Calculated properties

compound & space group & case & functional & remark & E$_{form}$ [eV] \\
\hline
Y4RuIr2 & R-3m & neutral Ir interstitial, 28-atom cell, from the pure elements & HSE & doubtful: it includes the strain energy of another functional's geometry & -1.51 \\
Sr$_2$Au$_6$AgZn & #12 & neutral gold monovacancy (V$_{\mathrm{Au}}$) (site 2 of 2), 30-atom simulation cell, with respect to the elemental phases & r²SCAN+D3(BJ) & - & 1.04 \\
Au$_2$Cu$_3$InSn$_6$ & #164 & neutral tin monovacancy (V$_{\mathrm{Sn}}$) (site 2 of 3), 36-atom simulation cell, with respect to the elemental phases & SevenNet-l3i5 (machine-learned potential) & - & 0.95 \\
Cd$_2$Zn$_2$Se$_3$Te & #6 & neutral cadmium antisite on the tellurium site (Cd$_{\mathrm{Te}}$) (next to 1 Cd and 3 Zn), 32-atom simulation cell, with respect to the elemental phases & HSE & doubtful: it includes the strain energy of another functional's geometry & 3.54 \\
Ga$_3$Al$_5$N$_7$As & #8 & neutral lithium in an interstitial position (Li$_{\mathrm{i}}$), 32-atom simulation cell, with respect to the elemental phases & MACE-MPA-0 (machine-learned potential) & - & 0.87 \\
Sr$_2$Mg$_4$InGe$_3$ & #115 & neutral germanium antisite on the magnesium site (Ge$_{\mathrm{Mg}}$) (site 2 of 3), 30-atom simulation cell, with respect to the elemental phases & r²SCAN & - & 1.27 \\
GaB$_4$P$_5$ & #44 & neutral phosphorus monovacancy (V$_{\mathrm{P}}$) (next to 2 B and 2 Ga), 30-atom simulation cell, with respect to the elemental phases & GGA-PBEsol & - & 1.97 \\
Ca2CoNiN2 & Pmmm & neutral N vacancy (next to 2 Co), 24-atom cell, from the pure elements & MACE-MPA-0 (machine-learned potential) & - & 3.57 \\
Mg2YSnN & P4/mmm & neutral Y vacancy, 30-atom cell, from the pure elements & BEEF-vdW & doubtful: it includes the strain energy of another functional's geometry & 3.94 \\
Li$_4$Sr$_3$Si$_2$N$_6$ & #12 & neutral copper in an interstitial position (Cu$_{\mathrm{i}}$), 45-atom simulation cell, with respect to the elemental phases & r²SCAN & - & 4.60 \\
In$_3$Al$_5$PAs$_7$ & #6 & neutral aluminum monovacancy (V$_{\mathrm{Al}}$) (site 2 of 5), 32-atom simulation cell, with respect to the elemental phases & r²SCAN+D4 & - & 4.33 \\
Pd2AuTe6 & P-31m, no. 162 & neutral H_i center, 27-atom cell, μi = μi(pure element) & HSE & doubtful: it includes the strain energy of another functional's geometry & 0.66 \\